{"compound": "Rb3AuSn4", "space_group": "Pmmn", "system": "(100) surface", "method": "DFT-r2SCAN", "surface energy [J/m²]": 0.26}
{"compound": "PdHfAs", "space_group": "P-62m", "system": "(10-11)-oriented surface", "method": "DFT-r2SCAN", "surface energy [J/m²]": 1.15}
{"compound": "La3SiTe2", "space_group": "Fddd", "system": "(102)-oriented surface", "method": "r²SCAN+rVV10", "surface energy [J/m²]": 0.83}
{"compound": "low-temperature Al11Mn4", "system": "(101)-oriented surface", "method": "DFT-r2SCAN", "surface energy [J/m²]": 1.47}
{"compound": "ZnPdGd", "space_group": "Pnma", "system": "(101)-oriented surface", "method": "DFT-r2SCAN", "surface energy [J/m²]": 1.18}
{"compound": "C7H4OClF", "space_group": "P21/c", "system": "(110) surface", "method": "r²SCAN+rVV10", "surface energy [J/m²]": 0.13}
{"compound": "Co2FeY2", "space_group": "Cmce", "system": "(010)-oriented surface", "method": "DFT-r2SCAN", "surface energy [J/m²]": 1.26}
{"compound": "GaZn2LiSe4", "space_group": "I-42m", "system": "(110)-oriented surface", "method": "DFT-r2SCAN", "surface energy [J/m²]": 0.44}
{"compound": "Gd2NiO4", "space_group": "I4/mmm", "system": "(110) surface", "method": "r²SCAN+U", "remark": "perhaps lowered by a distortion", "surface energy [J/m²]": 0.82}
{"compound": "LaAgTa2O7", "space_group": "I-4m2", "system": "(001) surface", "method": "DFT-r2SCAN", "remark": "may be polar", "surface energy [J/m²]": 1.20}
{"compound": "Ir3Sc4", "space_group": "R-3m", "system": "(0001)-oriented surface", "method": "DFT-r2SCAN", "surface energy [J/m²]": 1.14}
{"compound": "Sn3Co2Se3", "space_group": "R-3", "system": "(01-12)-oriented surface, non-spin-polarized", "method": "DFT-r2SCAN", "remark": "may be polar", "surface energy [J/m²]": 0.98}